DFT results

## t-phase ZrO2 (P42/nmc) with 6.25% Mg (cation-site basis) and 3.12% compensating O vacancies (O-site basis), Zr30Mg2O62 SQS supercell, one configuration, matched to the polar phase's (001) plane at +2% biaxial strain, own lowest-energy orientation
r2SCAN+rVV10 results
remark: the tetragonal cell is distorted, and is tetragonal only on average; the cell is held, and may deform if free
effective polar phonon frequency: 133 cm-1

## amorphous WO3 with 4.1 OH per nm² (a model of tungsten's native oxide), reaction C2H5O* → C2H4 + O* + H* at a full inhibitor layer of ethanol (bound by EtOH + OH* → C2H5O* + H2O; 3.4 per nm²), 1.46 nm² cell
transition-state theory on ωB97M-V//r2SCAN+rVV10 results
remark: r2SCAN+rVV10 missed its lab check on layers' densities and losses; a lower path may exist; may be too low, as electrons probably enter the slab's coarsely sampled conduction band; one patch of a glass that a learned potential made; the loss may only thin the layer; with estimated vibrations
log10 of the net rate per site in s⁻¹, ignoring competing reactions (150 °C): -9.5
log10 of the net rate per site in s⁻¹, ignoring competing reactions (250 °C): -5.2
log10 of the net rate per site in s⁻¹, ignoring competing reactions (350 °C): -2.2
log10 of the net rate per site in s⁻¹, ignoring competing reactions (450 °C): 0.0

## HCOOH adsorbed on Rh(211) precovered with 1.7 hfac per nm², 1.78 nm² cell, hfac: hexafluoroacetylacetonate
rev-vdW-DF2 results
remark: the search may have missed a lower arrangement of the layer
shortest bond from adsorbate O to surface Rh: 2.12 Å
longest O-C bond length within the adsorbate: 1.30 Å
C-H bond length within the adsorbate: 1.10 Å
O-H bond length within the adsorbate: 1.01 Å

## uncoated TiN(100) substrate, ordered monolayer of the carboxylic acid C9H18O2 (R-COOH → RCOO* + ½ H2, R = octyl), packing density 3.74 molecules/nm², 1 per supercell
rev-vdW-DF2 results
remark: this kind of calculation missed its lab check; such changes were mostly too negative
change in work function on coating: 0.15 eV

## amorphous Si3N4 with 4.3 NH2 and 4.3 NH per nm², reaction [C4H11N]* + MoO2Cl2 → [C4H11N]·MoO2Cl2 at a full inhibitor layer of butylamine (bound by BuNH2 → C4H11N*; 1.7 per nm²), less one molecule per cell,, 1.16 nm² cell, gas at 10 Pa
transition-state theory on r2SCAN+rVV10 results
remark: not checked against measurements; its edge-sharing tetrahedra may be unusually reactive; one patch of a glass that a learned potential made; the reference layer relaxed to a lower form; the slab has a lower form; with estimated vibrations
log10 of the prefactor of the reaction from the adsorbed state in s⁻¹ (400 °C): 13.2
log10 of the rate constant of the reaction from the adsorbed state in s⁻¹ (400 °C): -2.5

## an isolated pair of neutral Na and Bi atoms, lowest electronic state found, relative to the separate atoms
scalar-relativistic MP2 results
remark: not checked against measurements; lacks spin-orbit coupling, which matters here
interaction energy (1.5 Å apart): 16.79 eV
interaction energy (1.6 Å apart): 11.96 eV
interaction energy (1.8 Å apart): 6.027 eV
interaction energy (2 Å apart): 2.890 eV
interaction energy (2.2 Å apart): 0.923 eV
interaction energy (2.4 Å apart): -0.143 eV

## Al(C2H5)3F* + TiF3* → Al(C2H5)2F* + Ti(C2H5)F3* on Al3Ti(110) (Al termination)
harmonic transition-state theory on rev-vdW-DF2 results
remark: this method missed its lab check on barriers; no saddle was found on the path
log10 of the forward rate constant in s⁻¹ (200 °C, per site at unit coverages): 11.2
log10 of the forward rate constant in s⁻¹ (300 °C, per site at unit coverages): 11.4
log10 of the forward rate constant in s⁻¹ (400 °C, per site at unit coverages): 11.7
log10 of the backward rate constant in s⁻¹ (300 °C, per site at unit coverages): 5.4

## reaction InCl2(OCH2CF3)(g) + e⁻ → InCl(OCH2CF3)(g) + Cl⁻(g)
ωB97M-V//ωB97X-D3(BJ) results
remark: not checked against measurements
thermochemical threshold energy at 0 K: 0.20 eV

## surface reaction CH3C_ads → CH2C_ads + H_ads on single-crystal Ir(111)
rev-vdW-DF2 results
remark: not checked against measurements
reaction energy (each species adsorbed separately): 0.20 eV

## one Au adatom on pseudomorphic 2 ML Au/Ru(0001)
DFT (PBEsol) results
remark: the same calculation in r2SCAN+rVV10 missed its lab check on metal adatoms; the adatom is metastable, as it's lower once it enters or rearranges the surface; the added element's arrangement is assumed
adsorption energy from the free atom (negative if bound): -2.498 eV

## clean copper (100) surface, ordered monolayer of the sulfonic acid C12H26O3S (R-SO3H → RSO3* + ½ H2, R = dodecyl), packing density 5.26 molecules/nm², 2 per supercell
optB88-vdW on rev-vdW-DF2 geometries results
remark: not checked against measurements; noisy by about 0.05 eV
work function of the uncoated surface: 4.83 eV

## substitutional P on the Ta site 0.9 Å below the N-terminated ε-TaN(10-11) surface, structural relaxation displaces phosphorus from the site
RPBE on rescaled rev-vdW-DF2 geometries results
remark: the same calculation in rev-vdW-DF2 missed its lab check on pure metals; metastable, as a structure with a displaced host atom lies lower
substitution energy (P taken from gaseous PH3 minus 3/2 H2, Ta returned to solid Ta): 2.11 eV
segregation energy (from the like site 3.3 Å deep, negative if this site is favored): -2.08 eV

## CH2F2 adsorbed on clean Ge(100)-(2×2), primitive cell, buckled dimers, associative (non-dissociative) adsorption at 0.78 nm⁻²
r2SCAN+rVV10 results
deformation energy of the surface: 0.01 eV
deformation energy of the adsorbate: 0.01 eV
interaction energy of the deformed adsorbate and surface: -0.35 eV
nonlocal dispersion term of the adsorption energy: -0.17 eV
zero-point energy change on adsorption: 0.02 eV
highest harmonic wavenumber of the adsorbate: 3124 cm-1

## reaction Mo(Cp)* + O* → Mo(cyclo[CCHCHCHCH])* + OH* on Mo(321)
harmonic transition-state theory on rev-vdW-DF2 results
remark: this method missed its lab check on barriers
log10 of the forward rate constant in s⁻¹ (200 °C, per site at unit coverages): 1.3
log10 of the forward rate constant in s⁻¹ (300 °C, per site at unit coverages): 3.4
log10 of the forward rate constant in s⁻¹ (400 °C, per site at unit coverages): 4.9
log10 of the backward rate constant in s⁻¹ (300 °C, per site at unit coverages): 5.2

## Si0.5Ge0.5(100)-2×1 with one H per dimer atom, post-adsorption of 4.9 HCl/nm², removal of one surface atom as SiCl3(g), cell area 1.23 nm²
RPBE//r2SCAN+rVV10 results
remark: not checked against measurements; a rebuilt layer, which a real surface needn't reach; an upper bound; one random arrangement of the alloy
removal energy (at the easiest site found, with any ligands taken from the surface): 1.94 eV

## gas-phase dissociative ionization e⁻ + GaCl2(NMe2) → GaCl2 + NMe2⁺ + 2 e⁻
r2SCAN-D4//ωB97X-D3(BJ) results
remark: not checked against measurements; a ground state's spin is unsure; the ion is taken intact, though it has a lower isomer
thermochemical threshold energy at 0 K: 11.51 eV